RPBE//rev-vdW-DF2 run on surface reaction between Zn(C₂H₅)₂* and MoO₂F₂* giving Zn(C₂H₅)₂F* and MoO₂F* on molybdenum (110) (remark: a lower path, on which other bonds change too, may exist; only an estimate, as no saddle converged) finished: activation barrier from reactants adsorbed at infinite separation = 0.79 eV
r2SCAN+rVV10//rev-vdW-DF2 run on reaction HCOOH* + O* → HCOO* + OH* on Ru(0001) precovered with 11.8 O per nm², in-plane cell area 1.02 nm² (remark: the same calculation in rev-vdW-DF2 missed its lab check on clean surfaces' barriers) finished: activation barrier from reactants adsorbed at infinite separation = 0.64 eV, reverse activation barrier from the separately adsorbed products = 0.83 eV, E_TS(covered) − E_TS(clean), both relative to the gas phase = 1.49 eV